With hybrid DFT (HSE06), we obtain for a neutral Te vacancy (site 4 of 7) in ordered ZnSe₀.₁₂₅Te₀.₈₇₅ (P3m1) (48-atom host supercell) a theoretical largest energy gap near the Fermi level of 1.546 eV and a theoretical energy of the lowest unoccupied state relative to the highest occupied state of 1.546 eV.

Calculations on a neutral O interstitial in ThP₂S₆ (P4₂/m) (36-atom host supercell) with PBEsol0 yield a theoretical largest energy gap near the Fermi level of 4.267 eV and a theoretical energy of the lowest unoccupied state relative to the highest occupied state of 4.267 eV.

With SCAN0, we obtain for zircon VLuO₄ a theoretical largest energy gap near the Fermi level of 5.610 eV and a theoretical energy of the lowest unoccupied state relative to the highest occupied state of 5.610 eV. Measurements on it find a band gap of 3.8 eV (single crystal).

Calculations on a S-on-O substitution (2-fold site) in V₂Sc₂O₇ (C2/m) (14.3% S substitution) with PBEsol+U yield a theoretical largest energy gap near the Fermi level of 0.778 eV and a theoretical energy of the lowest unoccupied state relative to the highest occupied state of 0.566 eV.